crystal; system; method; remark; thermodynamically stable charge state for all Fermi levels in the gap of bixbyite In2O3 [e]
O vacancy decorated with 2 F atoms close to the a-Al2O3/bixbyite-In2O3(001) interface; at a depth of 0.0 Å from interface 1 in bixbyite In2O3; HISS; "one site in one model; shallow levels aren't counted"; 0.00